r2SCAN+rVV10 run on wurtzite-type GaN with magnesium substituted on 16.7% and titanium on 16.7% of the cation sites, (0001) film at 0% biaxial strain, one quasi-random Ga32Mg8Ti8N48 cell, lowest unconstrained path found for polarization reversal in 48 formula units finished: VTS per cation = 23.63 Å³, c/a ratio at the transition state = 1.621, calculated bandgap (at the transition state) = 1.79 eV
r2SCAN+rVV10 run on Sc-substituted m-phase ZrO2 (P21/c) with a Sc cation fraction of 12.5% and a compensating O-vacancy fraction of 3.12%, clamped to the polar phase's (001) plane at +2% biaxial strain, in its own lowest orientation, one quasi-random Zr28Sc4O62 cell finished: volume per cation = 35.08 Å³, σin-plane, mean (+ tensile, − compressive) = -0.1 GPa
r2SCAN+rVV10 run on AlN with dual cation substitution by Zn (8.33%) and Sn (8.33%) in the layered-hexagonal (h-BN-type) phase, layers held planar, stress-free, one quasi-random Al40Zn4Sn4N48 cell finished: volume per cation = 20.52 Å³, c-to-a ratio = 1.289
r2SCAN+rVV10 run on wurtzite ZnO with Be on 25% of the cation sites, (0001) film at -3% biaxial strain, one quasi-random Zn36Be12O48 cell, uniform polarization reversal through the layered hexagonal structure (remark: the band's highest image may be no saddle) finished: VTS per cation = 21.84 Å³, c/a ratio at the transition state = 1.876, calculated bandgap (at the transition state) = 1.94 eV